interstitial H near the HfO$_{2}$/In-terminated InAs(001) interface, 1.3 Å into the InAs from interface 1, the upper cation-terminated (001) face of InAs against HfO2, bonded to 1 O at charge +1, bonded to 1 O at charge -1 / TASK (remark: one site in one model; one charge is only metastable; the H stays a proton, with its electrons on the stack's own atoms; its depth differs with its charge; the same calculation in HSE06 missed its lab check) / E(+1/-1) − E$_{V}$, with E$_{V}$ of InAs 0.96 eV / E(0/-1) − E$_{V}$, with E$_{V}$ of InAs -0.57 eV